| crystal | symmetry | functional | E_form [eV per atom] | measured |
|---|---|---|---|---|
| In2Se3 | P2_1/m | r²SCAN | -0.68 | In2Se3 (α): formation enthalpy = -344 kJ/mol (298.15 K, combustion calorimetry) |
| PaHfPt4 | I4mm | r²SCAN | -1.15 | - |
| LiHg2InTe4 | I-42m | r²SCAN+rVV10 | -0.45 | - |
| Ir3Rh4P4 | P-6m2 | r²SCAN | -0.47 | - |
| NbW | Cmmm | r²SCAN | -0.02 | - |
| As4S | Pmma | r²SCAN+rVV10 | -0.01 | - |
| K4H4O | R3m | rev-vdW-DF2 | -0.65 | - |
| Cu6NiH2 | R-3m | r²SCAN | 0.03 | - |
| CuPdLi5Si2 | P3m1 | r²SCAN | -0.37 | - |
| NbCoSn | F-43m | r²SCAN | -0.30 | - |
| GaSbO4 | I4_1md | r²SCAN | -1.80 | - |
| YNa3F6 | R3 | r²SCAN | -3.53 | - |